According to DFT-HSE06, SnSbCl in P3m1 has a calculated energy band gap of 0.0 eV.